rev-vdW-DF2 run on the transition state for diffusion of H into the ferromagnetic Co(0001) surface, the most weakly bound atom of an adsorbed layer of 10.5 H atoms/nm² (5 per cell), with the others left on the surface, between its most stable site on the surface and that up to 2.15 Å deep finished: maximal host-lattice displacement u_max produced jointly by all H atoms in the cell = 0.14 Å, H-induced host strain energy (supercell total for all H atoms) = 0.26 eV
rev-vdW-DF2 run on N absorbed interstitially below the stepped Rh(211) surface, least tightly bound of 4 adsorbed N per cell (5.6 per nm²), incorporated at its most favorable site up to 2.15 Å into the slab, with the others kept on the surface finished: maximal host-lattice displacement u_max produced jointly by all N atoms in the cell = 0.51 Å, N-induced host strain energy (supercell total for all N atoms) = 2.12 eV
rev-vdW-DF2 run on the transition state for diffusion of Cl into the Mo(111) surface, 1.9 Cl atoms/nm², between its most stable site on the surface and that 2.15 to 4.3 Å deep (remark: the saddle leads to a state with a displaced host atom) finished: maximum atomic displacement d_max in the host = 0.65 Å, host strain energy E_strain = 4.18 eV
rev-vdW-DF2 run on atomic fluorine on the stepped (211) surface of iridium, F adlayer at 5.5 at./nm² (4 at./cell), energetically preferred site of the most weakly held atom, rest of the layer still on the surface finished: maximal host-lattice displacement u_max produced jointly by all F atoms in the cell = 0.06 Å, F-induced host strain energy (supercell total for all F atoms) = 0.12 eV
rev-vdW-DF2 run on subsurface interstitial Cl under the Co/Si-terminated CoSi2(110) surface, 1.2 Cl atoms/nm², most stable site 2.15 to 4.3 Å deep (remark: metastable, as a structure with a displaced host atom lies over 1 eV lower) finished: maximum atomic displacement d_max in the host = 1.08 Å, host strain energy E_strain = 3.67 eV
rev-vdW-DF2 run on transition state for diffusion of Cl into the Si-terminated C49-TiSi2(021) surface, axes a < c < b, 1.2 Cl atoms/nm², between its most stable site on the surface and that up to 2.37 Å deep (remark: the real surface would probably be partly covered by its own adatoms; the saddle leads to a state with a displaced host atom) finished: maximum atomic displacement d_max in the host = 1.33 Å, host strain energy E_strain = 3.97 eV
rev-vdW-DF2 run on transition state for F diffusion into Ti(0001), 1.9 F/nm², most stable surface site ↔ most stable subsurface site within the top 2.15 Å (remark: magnetic, but relaxed without spin) finished: maximum atomic displacement d_max in the host = 0.54 Å, host strain energy E_strain = 0.92 eV
rev-vdW-DF2 run on subsurface interstitial C under the Ni/Si-terminated NiSi(010) surface, axes b < a < c, 1.7 C atoms/nm², most stable site up to 2.15 Å deep (remark: a host atom moved far off its site) finished: maximum atomic displacement d_max in the host = 1.47 Å, host strain energy E_strain = 1.05 eV